DFT results

Gd2Si2O7 (Fd-3m), (331) surface | r2SCAN (remark: may be polar) | surface energy γ 1.0 J m-2
LiBiCl4 (I4_1/a) | r2SCAN+rVV10 | ΔEf -1.5 eV per atom